First-principles data

HSE06 run on W2Co3Cu (space group R-3m) (remark: without LO-TO splitting) finished: highest Γ-point phonon frequency = 414 cm^-1
r2SCAN run on hexagonal Nb₂AlN (space group P6₃/mmc), biaxial ε∥ = -2.4%, (101̄0) plane finished: mean atomic volume = 14 Å3/atom
HSE06 run on SrBiFeNbO6 (space group R3) (remark: doubtful: the cell is unstable against strain in DFT) finished: C11 = 160.5 GPa, C12 = 134.9 GPa, C13 = 42.88 GPa, C33 = 128.0 GPa, C44 = 4.55 GPa
r2SCANh run on stillwellite-type PbBPO₅, at 6 gigapascals finished: calculated bandgap = 6.1 eV
MACE-MPA-0 (machine-learned potential) run on tetragonal In₄AlN₄As (space group I4̄m2) finished: mean atomic volume = 17 Å3/atom
PBEsol run on Lu2Cu2SrPbS6 (space group Amm2) finished: orientationally averaged effective hole mass (harmonic average) = 1.151 mₑ
r2SCAN run on IrCo2Cu2Al (space group Imm2) (remark: doubtful: it includes the strain energy of another functional's geometry) finished: heat of formation = 0.0 eV atom⁻¹
HLE16 run on Ge2ZnO3 (space group P21/m) finished: ε∞ (isotropic average) = 4.574, static refractive index n(0) averaged over directions = 2.139
HSE06 run on trigonal LaTaN₂O (space group P3₂21) finished: calculated bandgap = 2.2 eV; vs experiment: LaTaN2O (perovskite): optical gap 2.0 eV (powder, 298 K, diffuse reflectance onset)
GFN1-xTB (tight binding) run on trigonal NbW₃S₃Se₅ (space group P3m1) finished: average DOS within approximately ±0.4 eV of the Fermi level = 0.354 states/eV per atom
HSE06 run on A15 Mo₃Sn (space group Pm3̄n) finished: heat of formation = 0.0 eV atom⁻¹
SevenNet-l3i5 (machine-learned potential) run on tetragonal Sr₃HfFe₂O₉ (space group P4/mmm) finished: wavenumber of the lowest-lying optical phonon at the Brillouin zone centre (negative if imaginary) = 62.93 cm^-1